First-principles data

formula; case; method; remark; result
a Ge dangling bond (backed by two Ge and one O) near the interface of GeO2 on Ge(001); 0.9 Å into the Ge from interface 1, total charge -1, reaction: Ge-H → H in one of that atom's back bonds; r²SCAN + transition-state theory with a kT/h prefactor; "one path at one site in one model; a carrier stays in the bands, so the reacting atoms have another charge; not checked against measurements"; "log10 of the zero-point-corrected forward rate per second (at 125 °C) -3.1; log10 of the zero-point-corrected forward rate per second (at 400 °C) 3.7; log10 of the zero-point-corrected reverse rate per second (at 125 °C) 5.8; log10 of the zero-point-corrected reverse rate per second (at 400 °C) 8.9"
InGaZnO4 quenched into the amorphous state at 3 K ps⁻¹; "Ga atom (bonded to 4 O; 2.89 Å from the defect) at an O vacancy with one H 2.3 Å away (charge -1; as H on metal; the missing O was bonded to 2 In and 1 Ga; the metals nearest to the vacant site are Ga at 1.4 Å, In at 1.8 Å, In at 2.2 Å, Ga at 3.3 Å and Zn at 3.5 Å)"; r²SCAN; "not checked against measurements; a learned potential made the glass; metals trap two of the electrons, and in HSE06 such forms are almost never as stable as charge +1; without the cell's charged background, about 0.2 eV higher per unit of positive charge; with the core hole its sign may differ"; "initial-state Ga 1s binding-energy shift (relative to its element's mean in the defect-free film) 0.18 eV; initial-state Ga 1s binding-energy shift (relative to the same atom without the defect) 0.03 eV"